Computed values

Within r2SCAN + transition-state theory, H_i in a-In-Zn-O (In:Zn = 1:2) (sample #7, 156 atoms) (remark: a learned potential made the glass; not checked against measurements) is found to have a proton/deuteron diffusivity ratio (100 °C) of 1.5, a proton/deuteron diffusivity ratio (200 °C) of 1.4, a proton/deuteron diffusivity ratio (300 °C) of 1.4 and a proton/deuteron diffusivity ratio (400 °C) of 1.4.

H interstitial in amorphous In-Al-Zn-O (In:Al:Zn = 3:1:2) (sample #6, 154 atoms) was studied in r2SCAN + transition-state theory (remark: a learned potential made the glass; not checked against measurements), where its proton/deuteron diffusivity ratio (100 °C) equals 1.4, its proton/deuteron diffusivity ratio (200 °C) equals 1.4, its proton/deuteron diffusivity ratio (300 °C) equals 1.4 and its proton/deuteron diffusivity ratio (400 °C) equals 1.4.